Simulation summary

We ran r2SCAN+rVV10 on the reaction Si-O + HBr → Si-Br + H-O of one molecule with one Si-O bond in amorphous SiOCN (hydrogen content 11 at.%, cell composition Si$_{40}$O$_{40}$N$_{18}$C$_{10}$H$_{14}$) (at the TS for a typical Si–O bond with length 1.62 Å and Si–O–Si angle 120°, attacked Si having 3 O and 1 N neighbors, leaving O having 2 Si) (remark: the glass is a bond-switching model; the highest of 2 saddles; the attacked bond doesn't fully break; the search may have missed a lower form) and found that its Bader charge of the attacked Si is 3.11 e, its Bader charge of the leaving O is -1.56 e, its Bader charge of the molecule's Br is -0.67 e and its Bader charge of the transferred H is 0.65 e.
When the reaction Si-Si + HCl → Si-Cl + H-Si of one molecule with one Si-Si bond in silicon-rich hydrogenated amorphous silicon nitride (SiN:H) with 13% H (modelled as Si52N56H16) (at one 2.43 Å bond picked for a low transition state, with the attacked Si bonded to 1 H, 2 N and 1 Si, and the leaving Si to 3 N and 1 Si at angles of 91°, 98° and 145° to the bond, before the molecule comes) is calculated with r2SCAN+rVV10 (remark: the glass is a bond-switching model), the Bader charge of the attacked Si is 2.26 e and the Bader charge of the leaving Si is 2.22 e.